Computed values

Compound & Space group & Theory & Result \\
\hline
Cu₂Cd(SeO₃)₂Cl₂ & C2/c & r2SCAN+U & field gradient Vzz (Cu) -16.5 ×10²¹ V/m²; field gradient's asymmetry (Cu) 0.13; quadrupole coupling size (Cu) 88.0 MHz; highest NQR line (Cu) 44.1 MHz; field gradient Vzz (Cd) -3.57 ×10²¹ V/m²; field gradient's asymmetry (Cd) 0.35 \\
NiMn3Cm4O12 & P-1 & r2SCAN+U & field gradient Vzz (Ni) -2.59 ×10²¹ V/m²; field gradient's asymmetry (Ni) 0.96; quadrupole coupling size (Ni) 10.1 MHz; highest NQR line (Ni) 5.79 MHz \\
CaNiCuAl & R3m & DFT (r2SCAN) & field gradient Vzz (Ca) -3.84 ×10²¹ V/m²; field gradient's asymmetry (Ca) 0.00; quadrupole coupling size (Ca) 3.79 MHz; highest NQR line (Ca) 0.812 MHz; field gradient Vzz (Ni) 3.94 ×10²¹ V/m²; field gradient's asymmetry (Ni) 0.00 \\
Ca₃GeSi₂O₉ & P1̄ & DFT (r2SCAN) & field gradient Vzz (Ge) -11.7 ×10²¹ V/m²; field gradient's asymmetry (Ge) 0.46; quadrupole coupling size (Ge) 55.4 MHz; highest NQR line (Ge) 9.07 MHz \\